Calculated properties

We ran DFT (PBE) on Ag2TaNbO6 (space group Cm) and found that its average Ag-site bond length (3 nearest neighbors) is 2.714 Å.